GGA-PBEsol gives the (101) surface of Ti₅Se₄ in I4/m (9.7 Å thick film) a surface energy of 1.57 J/m2.
LDA predicts that the (101̄1) surface of Nb₇Ir₆ in R3̄m (8.9 Å thick film) (remark: doubtful: it includes the strain energy of another functional's geometry) has a surface energy of 3.22 J/m2.
r²SCAN predicts that the (100) surface of CaRh₂Ge₂ in P4/nmm (8.4 Å thick film) has a surface energy of 1.22 J/m2.
HSE06 gives the (100) surface of Hg₂ZnSTe₂ in I4̄m2 (10.9 Å thick film) (remark: doubtful: it includes the strain energy of another functional's geometry) a surface energy of 0.18 J/m2.
GGA-PBEsol predicts that the (010) surface of MgGa₂GeO₆ in C2/c (10.4 Å thick film) has a surface energy of 1.15 J/m2.
SG4 gives the (11-20) surface of CaYS2 in P63/mmc (9.7 Å film) (remark: doubtful: it includes the strain energy of another functional's geometry) a surface energy of 1.04 J/m2.
HSE12s predicts that the (001) surface of TaIrSi in Pnma (10.9 Å thick film) (remark: doubtful: it includes the strain energy of another functional's geometry) has a surface energy of 3.38 J/m2.
GGA-PBEsol predicts that the (311) surface of barium hexaboride in Pm3̄m (3.8 Å thick film) has a surface energy of 2.09 J/m2.
rev-vdW-DF2 gives the (112̄0) surface of ordered Sn₀.₄Ge₀.₆Se₀.₂Te₀.₈ in R3m (8.5 Å thick film) (remark: doubtful: it includes the strain energy of another functional's geometry) a surface energy of 0.41 J/m2.
r²SCAN predicts that the (110) surface of LaPt in Fm3̄m (8.4 Å thick film) has a surface energy of 1.06 J/m2.
GGA-PBEsol predicts that the (110) surface of FeB-type zirconium monogermanide (5.1 Å thick film) has a surface energy of 1.65 J/m2.
PET-OMat-S (machine-learned potential) gives the (101̄0) surface of Ca₃NiIn₃Ge₂ in P6̄2m (18.9 Å thick film) a surface energy of 0.78 J/m2.
GGA-PBEsol predicts that the (100) surface of Hg5S2Se2Te in I-4m2 (4.3 Å film) has a surface energy of 0.16 J/m2.
PBEsol+U gives the (10-10) surface of CmCl3 in P63/m (6.4 Å film) (remark: doubtful: it includes the strain energy of another functional's geometry) a surface energy of 0.13 J/m2.
AM05 gives the (110) surface of CuPtSb in F-43m (10.7 Å film) (remark: doubtful: it includes the strain energy of another functional's geometry) a surface energy of 1.07 J/m2.
r²SCAN predicts that the (001) surface of Ag₄Zn₂Ga₅ in C2/m (12.6 Å thick film) has a surface energy of 0.90 J/m2.
WC gives the (100) surface of Li₄CuNBr₂ in Immm (9.1 Å thick film) (remark: doubtful: it includes the strain energy of another functional's geometry) a surface energy of 0.90 J/m2.
GGA-PBEsol predicts that the (112̄0) surface of Rh₂Co₅Ni in R3m (5.1 Å thick film) has a surface energy of 2.66 J/m2.
vdW-DF-C09 predicts that the (110) surface of YTi2Co3 in P4/mmm (6.3 Å film) (remark: doubtful: it includes the strain energy of another functional's geometry) has a surface energy of 2.10 J/m2.
SevenNet-l3i5 (machine-learned potential) gives the (010) surface of Sc₃CoAg₂ in Cmmm (20.5 Å thick film) a surface energy of 1.01 J/m2.
HISS gives the (010) surface of Zr₂TiIr₂In₃ in Amm2 (19.3 Å thick film) (remark: doubtful: it includes the strain energy of another functional's geometry) a surface energy of 2.08 J/m2.
r²SCAN gives the (110) surface of NbIr₅Ga₄ in P4/mmm (8.3 Å thick film) a surface energy of 1.93 J/m2.
SCAN gives the (0001) surface of hexagonal YH₃O₃ in P6₃/m (8.7 Å thick film) (remark: doubtful: it includes the strain energy of another functional's geometry) a surface energy of 0.78 J/m2.
HSE12s predicts that the (110) surface of AuCu₂Zn in Pmm2 (8.7 Å thick film) (remark: doubtful: it includes the strain energy of another functional's geometry) has a surface energy of 0.95 J/m2.